Calculated properties

Crystal	Functional	Remark	Rate per path of descending the step by exchange (25 °C) [s⁻¹]	Rate per path of descending the step by exchange (100 °C) [s⁻¹]	Rate per path of descending the step by exchange (250 °C) [s⁻¹]	Rate per path of descending the step by exchange (400 °C) [s⁻¹]
single Co atom adsorbed at a close-packed step of Cu(100)	transition-state theory on r²SCAN+rVV10	this method missed its lab check on barriers; the prefactor is assumed, and may be tenfold off	570	53000	9.4e+06	1.7e+08